r²SCAN+rVV10 predicts that Sc₃Hf₂Ti₂Ge₂N₁₀ (P3̄m1) has a crystallographic density Dx of 6.87 g/cm³, a cohesive energy (E_coh) of 6.47 eV atom⁻¹ and a N(EF) of 0.20 per eV per atom.